DFT results

1. ordered In₀.₅Al₀.₅Se (space group P1̄): r²SCAN bulk modulus 17 GPa
2. In₅AlP₂As₄ (space group P3m1), Ti_In defect (site 2 of 5), 20% Ti-doped: GGA-PBEsol theoretical gap between filled and empty levels 0.000 eV
3. In₂TeS₄ (space group I4/m), (100) facet, 7.3-Å-thick slab: WC (remark: doubtful: it includes the strain energy of another functional's geometry) surface energy 0.30 J/m2
4. intermetallic Ba₃Au₄Al₄ (space group I4̄2m), Alᵢ (q = 0) defect, 33-atom cell, chemical potentials of the pure elements: HSE (remark: doubtful: it includes the strain energy of another functional's geometry) defect formation energy 1.20 eV
5. TiIrCoSi (space group F-43m), (110) surface, 8.3 Å film: HSE12s (remark: not the ground state; doubtful: this k-mesh is coarse for a metal) work function 4.31 eV
6. intermetallic Fe₄Ni₅ (space group Immm): PBEsol+DMFT theoretical band gap 0.00 eV
7. NbW₂Pt₂Si₆ (niobium tungsten platinum silicide) (space group Cm): r²SCAN density of states within about 0.4 eV of the Fermi level 0.416 states/eV per atom, shear modulus (Hill average) 72.50 GPa, Young's modulus (Hill average) 193.8 GPa, Poisson's ratio (Hill average) 0.336, longitudinal speed of sound in a polycrystal 5.262 km/s, transverse speed of sound in a polycrystal 2.613 km/s
8. Cd2STe (space group Pm), Ag substituting for Cd (site 4 of 6), 1 in 12: HSE theoretical widest gap near the Fermi level 0.758 eV, theoretical gap between filled and empty levels 0.000 eV